1. initially bare Cu(111), after adsorbing 18.2 Br per nm², removal of one surface atom as CuBr(g), 0.66 nm² cell: RPBE//r²SCAN+rVV10 (remark: not checked against measurements; a rebuilt layer, which a real surface needn't reach; an upper bound) minimum removal energy over the sites sampled, any ligands coming from the surface 0.77 eV